First-principles data

Formula & Case & Functional & Remark & Result \\
\hline
H$_{3}$O⁺-assisted hydrolysis of TaO(OH)$_{2}$–OTaO(OH)$_{2}$ (a cluster mimicking Ta$_{2}$O$_{5}$) at the Ta–O bond in water & reactants plus 4 explicit H2O, etchant conc. 1 M, hydrolysis route & ωB97M-V/SMD//B3LYP-D4 & this method missed its lab check; the metal has fewer neighbors than in many solids, so may react far more easily than its film; the metal may hold too few waters; ωB97M-V's barriers on metals are below measured ones; forms with a further bridge, which can be much lower, were left out & continuum solvation part of the Gibbs energy barrier at 25 °C -39.3 kJ/mol; zero-point part of the Gibbs energy barrier at 25 °C -1.6 kJ/mol; thermal enthalpy part of the Gibbs energy barrier at 25 °C -1.6 kJ/mol; entropic (-TΔS) part of the Gibbs energy barrier at 25 °C 2.6 kJ/mol \\
beta-Ga$_{2}$O$_{3}$ & carbon replacing oxygen complexed with beryllium replacing gallium, defect charge +1, 3-fold O site (O–Ga 1.84–1.94 Å) and 4-fold Ga site (Ga–O 1.84–1.87 Å) & r²SCAN & such values missed their lab check & initial-state O 1s binding-energy shift from the perfect crystal (one atom 3.6 Å from the defect's centre) 0.22 eV; initial-state O 1s binding-energy shift from the perfect crystal (one atom 3.7 Å from the defect's centre, the lower in value of 2 sorts there) 0.50 eV; initial-state O 1s binding-energy shift from the perfect crystal (one atom 3.7 Å from the defect's centre, the higher in value of 2 sorts there) 0.57 eV; initial-state O 1s binding-energy shift from the perfect crystal (one atom 3.8 Å from the defect's centre) 0.53 eV; initial-state O 1s binding-energy shift from the perfect crystal (one atom 4.5 Å from the defect's centre) 0.53 eV \\
GeS$_{2}$ (amorphous) & reaction S-S + H2 → S-H + H-S of one molecule with one S-S bond, at one 2.06 Å bond picked for a low transition state, for a low product and as typical, with the attacked S bonded to 1 S and 1 Ge, and the leaving S to 1 S and 1 Ge at an angle of 101° to the bond & r2SCAN+rVV10 & this method missed its lab check on reaction energies; a learned potential made the glass & free energy of reaction (each gas at 1 bar, 25 °C) -0.73 eV; free energy of reaction (each gas at 1 bar, 400 °C) -0.31 eV; free energy of reaction (each gas at 1 bar, 900 °C) 0.25 eV \\
bilayer of GaSe-type GaInTe2 (Te-In-Ga-Te from the bottom) on GaSe-type GaInTe2 (Te-Ga-In-Te from the bottom) in AbbA BaaB stacking & site letters run upward through the stack, cations lowercase and anions uppercase & r2SCAN+rVV10 & not checked against measurements & calculated band gap 1.2 eV \\